We ran PBEsol on the (101) surface plane of Ta3B2 in P4/mbm, No. 127 (4.3 Å slab) and found that its workfunction is 3.9 eV.

When the (10-11) surface plane of Sn4AuPd2 in R-3m, No. 166 (7.5 Å slab) is calculated with optB88-vdW, the workfunction is 4.4 eV.

When a (10-11)-oriented film of Ru5Cr8 (≈8 Å thick, Cr → Mo substitution at the outermost Cr sites) is calculated with HISS, the workfunction is 4.4 eV.

When the (001) surface plane of Ni5Pd2Pt2 in C2/m, No. 12 (11.0 Å slab) is calculated with optPBE-vdW, the workfunction is 5.4 eV.

When the (111) surface of UIr3 in Pm-3m (4.6 Å film) is calculated with HSE06, the workfunction is 4.0 eV.

We ran N12 on the (100) surface plane of CuRuCaSi2 in I-4m2, No. 119 (11.9 Å slab) and found that its workfunction is 3.7 eV.

When the (010) surface plane of Bi3Ni in Pnma, No. 62 (6.1 Å slab) is calculated with r2SCAN, the workfunction is 4.0 eV.

When the (11-20) surface plane of AuMgBa2 in R3m, No. 160 (4.7 Å slab) is calculated with r²SCAN+SOC, the workfunction is 2.5 eV.

When the (001) surface of InAl8 in I4/mmm (6.0 Å film) is calculated with PBEsol, the workfunction is 4.5 eV.

We ran PBEsol on the (11-20) surface plane of CuCo in R-3m, No. 166 (3.7 Å slab) and found that its workfunction is 4.5 eV.

We ran PBEsol on the (001) surface of Ca4In2O in I41/amd (6.8 Å film) and found that its workfunction is 3.1 eV.

When the (100) surface of TiNbCN in C2/m (8.7 Å film) is calculated with r²SCAN+rVV10, the workfunction is 3.2 eV.

We ran HSE06 on a (11-20) film of Y2PtTe (about 12 Å thick (on the ordered crystal's own axes), with Ir for the outermost Pt) and found that its workfunction is 3.4 eV.

We ran r2SCAN on the (001) surface of Ca3Cu4Ga4 in I-43m (11.1 Å film) and found that its workfunction is 4.3 eV.

We ran PBEsol on the (001) surface plane of VP4 (vanadium tetraphosphide) in C2/m, No. 12 (9.8 Å slab) and found that its workfunction is 5.2 eV.

We ran LDA on the (110) surface plane of AlRuMo in I4mm, No. 107 (8.3 Å slab) and found that its workfunction is 4.8 eV.

We ran vdW-DF3-opt2 on a (10-10) film of Mg3RhCu2In3 (about 13 Å thick (on the ordered crystal's own axes)) and found that its workfunction is 4.3 eV.

When the (001) surface of USb in Fm-3m (9.1 Å film) is calculated with PBEsol, the workfunction is 3.7 eV.

We ran rev-vdW-DF2 on the (101) surface plane of Mo4Nb in I4/m, No. 87 (8.6 Å slab) and found that its workfunction is 4.1 eV.

We ran HISS on the (100) surface plane of Al2Ag2Sr in I4/mmm, No. 139 (4.3 Å slab) and found that its workfunction is 3.3 eV.

When the (101) surface of CaNi4Sn2 in I4/mcm (13.6 Å film) is calculated with r2SCAN, the workfunction is 3.9 eV.

We ran HSE06 on the (110) surface of Heusler ScPd2Sn in Fm-3m (4.6 Å film) and found that its workfunction is 3.7 eV.

We ran r²SCAN+SOC on the (110) surface plane of GaInYLa in F-43m, No. 216 (7.9 Å slab) and found that its workfunction is 3.5 eV.

We ran PBEsol on a (100) film of Au3Ag8 (about 9 Å thick ({510} on the underlying cubic axes), with Pd for the outermost Ag) and found that its workfunction is 4.7 eV.

We ran r2SCAN on the (001) surface plane of CrW2 in I4/mmm, No. 139 (13.7 Å slab) and found that its workfunction is 4.2 eV.

We ran HSE06 on the (110) surface plane of IrBa2O6 in Fm-3m, No. 225 (8.6 Å slab) and found that its workfunction is 5.4 eV.

When the (110) surface plane of Zn2PtCo in Fm-3m, No. 225 (10.4 Å slab) is calculated with HSE06, the workfunction is 4.7 eV.

We ran HISS on the (001) surface plane of Ti2Ge in I4/mmm, No. 139 (7.1 Å slab) and found that its workfunction is 3.6 eV.

When the (11-20) surface plane of Ga2Mo3TiC2 in P3m1, No. 156 (7.6 Å slab) is calculated with HSE06, the workfunction is 3.8 eV.

When the (001) surface plane of Ag2ClF2 in Fddd, No. 70 (4.7 Å slab) is calculated with r2SCAN, the workfunction is 6.6 eV.

We ran HSE06 on the (11-20) surface plane of AlB2 (aluminium diboride) in P6/mmm, No. 191 (7.5 Å slab) and found that its workfunction is 5.0 eV.

When the (100) surface plane of Sc4AsTe3 in I4/mmm, No. 139 (5.7 Å slab) is calculated with r2SCAN, the workfunction is 3.5 eV.